{"compound": "SrRuFeGe2", "space_group": "I-4m2", "method": "PBEsol+DMFT", "computed VBM–CBM gap [eV]": 0.00}
{"compound": "CaPdCd", "space_group": "Pnma", "system": "(001) face, thickness t = 8.4 Å", "method": "DFT (r2SCAN)", "computed VBM–CBM gap [eV]": 0.00}